First-principles data

| Formula | Symmetry | experimental value | Functional | Formation energy [eV/atom] |
|---|---|---|---|---|
| CsCl-type sodium chloride | - | NaCl (Fm-3m): formation enthalpy = -411.15 kJ/mol, or -2.1306 eV/atom (298.15 K) | r2SCAN0 | -1.96 |
| Ag2 K1 P1 S4 | I-42m, no. 121 | - | hybrid DFT (HSE06) | -0.58 |
| Cs2 Mn2 N1 P1 | P4mm, no. 99 | - | DFT (r2SCAN) | -0.44 |
| calcite LuBO3 | R-3c | - | r2SCAN+U | -3.41 |
| monoclinic NaSbS2 | C2/c | - | DFT (r2SCAN) | -0.81 |
| BaCaCl4 | P21/c | - | r2SCAN+rVV10 | -2.89 |
| Cs1 Cu1 F4 | I4/mcm, no. 140 | - | DFT (r2SCAN) | -2.14 |
| Gd2 Ir3 Si5 | Ibam, no. 72 | - | DFT (r2SCAN) | -1.03 |
| B2 Be1 N2 | P6_3/mmc, no. 194 | - | DFT (r2SCAN) | -0.64 |
| Ru3 Sn1 | Pm-3n, no. 223 | - | DFT (r2SCAN) | 0.38 |
| Li2MnVO4 | Imma | - | r2SCAN+U | -2.29 |
| K1 Li1 Mn1 Se2 | I-4m2, no. 119 | - | DFT (r2SCAN) | -1.30 |
| La12Ni2Sn3 | I4/mmm | - | DFT (r2SCAN) | -0.41 |
| Al1 Cu2 Y1 Zr1 | P4_2/mnm, no. 136 | - | DFT (r2SCAN) | -0.32 |
| O4 Pb1 Ta1 | C2/c, no. 15 | - | r2SCAN+rVV10 | -2.33 |
| Ca1 Mn2 S6 Sn1 | C2/m, no. 12 | - | DFT (r2SCAN) | -1.04 |
| CaAgFeF6 | R-3 | - | DFT (r2SCAN) | -2.77 |
| Na5 O3 Rb1 | I-4m2, no. 119 | - | DFT (r2SCAN) | -1.26 |
| Na3 Ni1 O4 | P2/c, no. 13 | - | r2SCAN+U | -1.22 |
| Ir1 K4 O4 | I4/m, no. 87 | - | DFT (r2SCAN) | -1.40 |
| Ac1 O6 Ra2 Ta1 | Fm-3m, no. 225 | - | r2SCANh | -3.27 |
| As1 Co1 H1 O5 Sr1 | P2_12_12_1, no. 19 | - | r2SCAN+U | -1.97 |
| Na2Zn6O7 | C2/m | - | DFT (r2SCAN) | -1.56 |
| Al2 As3 Ga3 Te3 | P31m, no. 157 | - | DFT (r2SCAN) | -0.44 |
| Fe2 O4 Sr1 | Cmmm, no. 65 | - | r2SCAN+U | -2.04 |
| (C3H10N)(BF4) | P2_1/m, no. 11 | - | r2SCAN+rVV10 | -1.03 |
| cryolite-type sodium yttrium chloride | - | - | DFT (r2SCAN) | -2.31 |
| Zn3Al2Te6 | Cm | - | HSEsol | -0.56 |
| Nb1 Ti1 | Cmmm, no. 65 | - | DFT (r2SCAN) | 0.05 |
| Fe1 N2 Y1 | P4/nmm, no. 129 | - | DFT (r2SCAN) | -0.82 |
| Nb7 Os4 Re4 Ta5 | Pmmm, no. 47 | - | DFT (r2SCAN) | -0.38 |
| Br1 Cs1 I1 K1 | Pmmn, no. 59 | - | DFT-PBE | -1.62 |